Simulation summary

tetragonal Bi1 In2 Sb1 (P-4m2, No. 115) by WC -> energy of mixing from InSb and InBi in the F-43m structure 4.820 meV/atom
cubic Bi1 In4 Sb3 (P-43m, No. 215) by PET-OMat-S (machine-learned potential) -> energy of mixing from InSb and InBi in the F-43m structure 1.101 meV/atom
cubic Bi3 In4 Sb1 (P-43m, No. 215) by LDA -> energy of mixing from InSb and InBi in the F-43m structure 3.496 meV/atom